* InAl2Sb3 in Cc, no. 9, (010) surface, 6.7 Å film: r2SCAN surface energy per unit area 0.59 J m-2
* Cr2Ag2SbS6 in C2/m, no. 12: HSE06 atomic volume 22.8 Å³/atom
* Ta8Ir in I4/mmm, no. 139, neutral Ta vacancy defect (14-fold site), 27-atom cell: r2SCAN mean outward NN displacement Δr around the defect -0.031 Å, maximum host-atom displacement Δr_max 0.150 Å
* zinc selenide (ZnSe), Ge dopant on a Se site, 1 in 16: r2SCAN unit-cell edge length a 5.673 Å, mean dopant–neighbour distance over the 4 closest atoms 2.459 Å, ΔV/V (per-atom volumes) 0.428 %